compound, space group, case, functional, remark, result
ErCu₂Si₂, "I4/mmm, no. 139", "(100) surface, film thickness 5.9 Å", DFT-PBEsol, -, net magnetization 0.49 Bohr magnetons per atom
ordered Hf₀.₅Zr₀.₅Sn₃S₈, "Cm, no. 8", -, DFT (LDA), doubtful: it includes the strain energy of another functional's geometry, formation enthalpy -0.87 eV/atom
InAl₂P₂Sb, "I-4m2, no. 119", "(100) surface, film thickness 6.2 Å", DFT-PBEsol, -, surface formation energy 0.77 J m-2
CdGa2Se2Te2, P1, "Pb substituting for Ga (site 1 of 2), 10% Pb", r²SCAN+rVV10, -, total magnetic moment per cell 1 Bohr magnetons; maximum local spin moment 0.144 Bohr magnetons
aluminum oxide, "C2/c, no. 15", "(010) surface, film thickness 5.7 Å", HSEsol, -, IP 8.22 eV
Y4Au3Zn, Pmm2, "neutral Y-on-Au antisite (site 2 of 3), 32-atom cell, from the pure elements", DFT-r2SCAN, -, defect formation enthalpy ΔHf 3.14 eV
GeSi12C3, Cm, "Al substituting for C (site 1 of 3), 1 in 6", DFT (LDA), -, density of states within about 0.4 eV of the Fermi energy 0.148 states/eV per atom
Au₂SnS₂Te, "Cmc2₁, no. 36", -, PET-OMAD-S+D3(BJ) (machine-learned potential), doubtful: it relaxed to a cell whose proportions differ from the given one's by over 8%, polycrystalline shear modulus in the Voigt-Reuss-Hill approximation 9.56 GPa; E_VRH 26.22 GPa; frequency of the highest optical mode at Γ in the computed cell 369.5 1/cm; ν (Hill average) 0.371; longitudinal wave velocity of the polycrystalline aggregate 2.392 km s⁻¹; polycrystalline transverse sound velocity 1.083 km s⁻¹